Computed values

compound	space group	system	method	remark	result
F_O in amorphous In-Ga-Zn-O (In:Ga:Zn = 2:1:1)	-	for E_F at the conduction band minimum and ½F2 and ½O2 reservoirs, at the oxygen site formerly bound to indium at 2.02, 2.06 and 2.12 Å	HISS	a learned potential made the glass; not checked against measurements; one site in one model; the ion has left its site, so it's more like an interstitial near a neutral vacancy	formation energy of the defect in the -1 charge state -0.36 eV
pristine Ru(0001)	-	reaction [C7H5O]* + HfCl4 → Cl* + [C7H5O]HfCl3* at a full inhibitor layer of benzaldehyde (bound by benzaldehyde → C7H5O* + ½ H2; 2.5 per nm²), 1.57 nm² periodic slab model	r²SCAN+rVV10	an unconfirmed saddle	transition-state Hf–O distance (reacting atoms) 2.09 angstrom; transition-state Hf–Cl distance (reacting atoms) 2.61 angstrom; transition-state Cl–Ru distance (reacting atoms) 2.91 angstrom
m-HfO2	-	defect pair of interstitial H and a vacant O site, charge -2, spin 1/2, on the O site with 4 Hf at a mean 2.20 Å, about C1 symmetry, nucleus: Hf with 1 H at 1.96 Å and 6 O at 2.10 to 2.31 Å, 3.22 Å from the atom with the most spin	DD-PBE0 on HSE06 geometries	-	Voronoi spin population of the atom 0.151 electrons
bare Cu(111)	-	reaction HfCp(NMe2)3 → Hf(NMe2)3* + C5H5* (HfCp(NMe2)3 = (cyclopentadienyl)tris(dimethylamido)hafnium), 0.88 nm² cell	r²SCAN+rVV10	crowded by its periodic images	Bader charge on the reacting Cu atom in the transition state 0.10 e; Bader charge on the reacting Hf atom in the transition state 2.26 e
corundum (Al2O3)	-	Ga substituting for Al, charge state 0, orientational average	r²SCAN + T-matrix and Boltzmann transport	this method missed its lab check	κ_L at 300 K with 1 × 10¹⁷ defects/cm³ 39.5 W/m-K; phononic thermal conductivity at 300 K with 1 × 10¹⁸ defects per cubic centimeter 39.4 W/m-K; κ_L at 300 K with 1 × 10¹⁹ defects/cm³ 38.7 W/m-K; lattice contribution to the thermal conductivity at 300 K with 1 × 10²⁰ defects per cm³ 33.8 W/m-K; lattice part of the thermal conductivity at 300 K with 1 × 10²¹ defects per cm³ 21.6 W/m-K
pristine W(110)	-	reaction HfCp2Cl2 → Hf(C5H5)2Cl* + Cl* (HfCp2Cl2 = dichlorobis(cyclopentadienyl)hafnium) at a full inhibitor layer of acetic acid (bound by AcOH → C2H3O2* + ½ H2; 7.4 per nm²), less one molecule per cell,, A = 1.48 nm², P = 10 Pa	transition-state theory on optB88-vdW//r²SCAN+rVV10	not checked against measurements; from a constrained structure, not a true saddle; the inhibitors move aside, over an unknown barrier; with estimated vibrations	Arrhenius parameter E_a for the rate constant from the adsorbed state at 250 °C 1.84 eV; log10 of the rate constant from the adsorbed state in s⁻¹ at 250 °C -5.8; log₁₀ of the forward reaction rate per surface site (s⁻¹) at 250 °C, back reaction ignored -15.0
a-InGaZnO4 (low density, 4.75 g/cc)	-	O atom (bonded to 1 Ga and 2 Zn; to 2 Ga and 2 Zn without the defect; 2.74 Å from the defect) at an O vacancy holding two H (charge +2; as one H on metal and a hydroxyl; the missing O was bonded to 1 In, 1 Ga and 1 Zn; nearest metals Ga at 1.8 Å, In at 2.1 Å, Zn at 2.6 Å, Ga at 3.1 Å and Zn at 3.8 Å)	HSE06 on r²SCAN geometries	such values missed their lab check; a learned potential made the glass	¹⁷O quadrupole coupling constant (C_Q) 4.04 MHz
α-cristobalite SiO2(101) with 4.9 single silanols per nm²	-	surface O atom (bonded to H and Si, and to Hf of the adsorbate; level with the adsorbate-free surface's top heavy atom) beside the adsorbed product of the step O-Hf(NEt2)3* + H2O → O-Hf(NEt2)2(OH)* + HNEt2 (earlier: Hf(NEt2)4 binds at O-H and loses NEt2 as HNEt2), coverage 0.61 per nm²	r²SCAN ΔSCF on r²SCAN+rVV10 geometries	its lab check passed, but had no case like this; the product may have lower forms	O 1s XPS binding energy referred to the vacuum level of the surface before adsorption and calibrated to a single measured peak 538.82 eV; O 1s binding energy shift relative to the substrate peak 0.85 eV; initial-state contribution to the O 1s core-level shift relative to the substrate peak 0.78 eV; relaxation contribution to the O 1s chemical shift with respect to the substrate peak 0.07 eV
molecular O2 trapped interstitially in an amorphous In/Ga/Zn oxide, In:Ga:Zn = 1:2:1	-	site beside a cavity, triplet O2 when q = 0, no metal–O bond at either end	DD-PBE0	a learned potential made the glass; not checked against measurements, and a related check on crystals missed; one site in one model	effective correlation energy U 0.40 eV
splitting of surface-bound MoO2(NH)Cl into surface-bound MoO2NCl and one hydrogen adatom on the (001) face of beta-Mo2N terminated by molybdenum and nitrogen	-	-	RPBE//rev-vdW-DF2	this method puts whole depositions too far uphill; the program warned about an electronic state	ΔE_r (each adsorbed species calculated separately) 0.36 eV
diamond cubic Si	Fd-3m, no. 227	defect pair of interstitial Li and substitutional Al, charge 0, atom: Si with 3 Si at 2.34 Å and 1 Al at 2.37 Å, 2.4 Å from the defect	HSE06 ΔSCF on r²SCAN geometries	such values missed their lab check; one k-point can split like atoms by about 0.3 eV; the frozen core may make Si's shifts 10 to 20% too large	change in silicon 2p binding energy from its perfect-crystal value -0.53 eV
interstitial H in non-crystalline In-Ga oxide of metal ratio In:Ga = 1:1	-	-	HSE06 (relaxed in HSE06)	a learned potential made the glass; not checked against measurements; in r2SCAN it would probably ionise first at some sites	standard deviation over sites of the lowest single-hop migration barrier for H moving between metal atoms, charge state -1 0.27 eV
HfO2:Zr in the polar orthorhombic phase at 50% cation substitution, the dopants filling adjacent (100) cation planes in turn	-	Hf16Zr16O64 cell at zero stress, most favorable ferroelectric switching path found without constraints in 32 formula units	r²SCAN+rVV10	-	transition-state cell volume normalised by the number of cation sites 33.17 Å^3; theoretical energy band gap (at the transition state) 4.44 eV
protonolysis reaction InCl3(g) + HCOOH(g) → In(HCOO)Cl2(g) + HCl(g)	-	-	PW6B95-D3(BJ)//ωB97X-D3(BJ)	the same calculation in ωB97M-V missed its lab check on activation energies; the saddle lies below the separated products	enthalpy of the singlet transition state relative to the separated reactants at 298 K -2.3 kJ mol⁻¹
4H-SiC	P6_3mc, no. 186	defect pair of O substituting for C and N substituting for C, 4H polytype, charge 0, spin 1/2, on the hexagonal site of C and the quasi-cubic site of C, about Cs symmetry, nucleus: C with 4 Si at 1.87 Å, 1.87 Å from the atom with the most spin, mean of 2 alike	r²SCAN on HSE06 geometries	this charge is never the stable one	Voronoi spin population of the atom 0.036 electrons
half-Heusler MgNiBi	-	-	r²SCAN with spin–orbit coupling	not checked against measurements	S_F, summed over both spins 24.1 Å⁻²; v_F (Fermi-surface average) 6.67 ×10⁵ m/s; electronic density of states at the Fermi energy, N(E_F) 0.457 states/(eV atom)
aqueous cleavage of the Hf-N bond of Hf(NH2)3-NHHf(NH2)3 (a cluster model of a nitrogen-rich nitride of Hf) by HF with H3O⁺	-	extra explicit H2O: 3, etchant: 1 mol/L, preassociated, pathway: metal binds incoming ligand first	ωB97M-V/C-PCM//B3LYP-D4	this method missed its lab check; includes the metal's uptake of water; the metal may hold too few waters; forms with a further bridge, which can be much lower, were left out	Gibbs free energy of the reactant complex relative to the separated reactants at 25 °C -590.6 kJ mol⁻¹; ΔG‡(TS1) vs. separated reactants (Hf–F formation, 25 °C) -578.1 kJ mol⁻¹; ΔG(INT) relative to isolated reactants (bond unbroken, new metal-bound group other than H₂O, T = 25 °C) -662.8 kJ mol⁻¹; ΔG(isolated reactants → transition state 2) for cleavage of the Hf–N bond at 25 °C -625.0 kJ mol⁻¹; Gibbs free energy of the product complex relative to the separated reactants at 25 °C -646.4 kJ mol⁻¹
β-Si3N4(0001) surface with 6.0 NH2 and 6.0 NH groups per nm²	-	surface N atom (bonded to 2 H and Si, and to Hf of the adsorbate; donating an H bond to N; 0.1 Å above the adsorbate-free surface's top heavy atom; one of 3 alike) beside the adsorbed product of the step Hf-N-H* + AlCl3 → Hf-N-AlCl2* + HCl (earlier: HfCl4 binds at N-H and loses Cl as HCl, then NH3 replaces the grafted group's Cl with NH2, releasing HCl (three times)), coverage 0.67 × 10¹⁴ cm⁻²	r²SCAN ΔSCF on r²SCAN+rVV10 geometries	its lab check passed, but had no case like this; the product may have lower forms	N 1s XPS binding energy referred to the vacuum level of the surface before adsorption and calibrated to a single measured peak 402.22 eV; N 1s binding energy shift relative to the substrate peak 1.80 eV; initial-state contribution to the N 1s core-level shift relative to the substrate peak 1.10 eV; relaxation contribution to the N 1s chemical shift with respect to the substrate peak 0.70 eV
bare NiAl(110)	-	Cl atom (bonded to Al and 2 Ni of the surface) of adsorbed atomic Cl, coverage 1.08 per nm²	RPBE ΔSCF on r²SCAN+rVV10 geometries	not checked against measurements	BE(Cl 2p3/2) + Φ(adsorbate-free surface) − BE(Cl 2p3/2, Cl bonded to H in HCl gas) -3.88 eV
beta-Ga2O3	-	Co substituting for Ga, charge +1, spin 1/2, on the Ga site with 6 O at a mean 2.00 Å, about Cs symmetry, nucleus: O with 1 Co at 1.90 Å and 3 Ga at 1.90 to 2.13 Å, 1.9 Å from the atom with the most spin	PBEsol on HSE06 geometries	-	¹⁷O isotropic hyperfine coupling constant -1.13 MHz; anisotropic ¹⁷O hyperfine coupling constant b (A∥ = a + 2b) 3.04 MHz; nuclear quadrupole coupling constant of ¹⁷O -3.92 MHz; Voronoi spin population of the atom -0.002 electrons